Computed values

beta-molybdenum digermanide, +1.2% [100]/[001] shear strain | r2SCAN meta-GGA | average nearest-neighbor distance: 2.663 Å | shortest Mo nearest-neighbour distance: 2.687 Å | maximum distance from Mo to its first-shell neighbors: 2.772 Å
Sn₂PbSi (space group Pmm2), +2.25% [010] uniaxial strain, lateral dimensions fixed | DFT (PBEsol) | average nearest-neighbor distance: 2.723 Å | shortest Pb nearest-neighbour distance: 2.734 Å | maximum distance from Pb to its first-shell neighbors: 2.882 Å
LaZn₅ (space group P6/mmm), under biaxial strain of -2.4% in the (0001) plane, other dimensions fixed | DFT (PBEsol) | average nearest-neighbor distance: 2.656 Å | shortest Zn nearest-neighbour distance: 2.584 Å | maximum distance from Zn to its first-shell neighbors: 2.612 Å
Hg₆SeS₂Te₃ (space group P31m), in the unit cell of Cd₆SeS₂Te₃ | DFT (PBEsol) | average nearest-neighbor distance: 2.614 Å | average nearest-neighbor distance at the 4-coordinate Hg site: 2.690 Å
HfVSiGe (space group Pmm2), under biaxial strain of +3.6% in the (001) plane, other dimensions fixed | DFT (PBEsol) | average nearest-neighbor distance: 2.683 Å | shortest Hf nearest-neighbour distance: 2.906 Å | maximum distance from Hf to its first-shell neighbors: 3.068 Å
antimony telluride, two-dimensional crystal, uniaxially strained by +1.6% along a shortest lattice vector, transverse dimensions unchanged | DFT (PBE) | average nearest-neighbor distance: 3.055 Å | out-of-plane distance between the outermost atoms: 7.353 Å | shortest Te nearest-neighbour distance: 3.019 Å | maximum distance from Te to its first-shell neighbors: 3.199 Å
rubidium graphite (space group P6/mmm), under biaxial strain of +3% in the (0001) plane, other dimensions fixed | DFT (PBE) | average nearest-neighbor distance: 1.676 Å | shortest Rb nearest-neighbour distance: 3.270 Å | maximum distance from Rb to its first-shell neighbors: 3.270 Å
PtNi₄Zn₅ (space group C2/m), +3% [100] uniaxial strain, lateral dimensions fixed | DFT (PBEsol) | average nearest-neighbor distance: 2.486 Å | shortest Ni nearest-neighbour distance: 2.458 Å | maximum distance from Ni to its first-shell neighbors: 2.745 Å